Calculated properties

| Crystal | Symmetry | Theory | Result |
|---|---|---|---|
| FeCl3 | P312 | r2SCAN+U+rVV10 | iron 3d occupation number per atom 5.8; centroid of the occupied Fe 3d PDOS (E_VBM = 0) -5.73 eV; chlorine 3p occupation number per atom 5.5; centroid of the occupied Cl 3p PDOS (E_VBM = 0) -1.74 eV |
| monoclinic CoNb2Se4S2 | C2/m | r2SCAN+rVV10 | cobalt 3d occupation number per atom 7.7; normalized first moment of the occupied Co 3d projected density of states about E_F -1.98 eV; niobium 4d occupation number per atom 4.0; selenium 4p occupation number per atom 4.3; normalized first moment of the occupied Se 4p projected density of states about E_F -2.97 eV; sulfur 3p occupation number per atom 4.4 |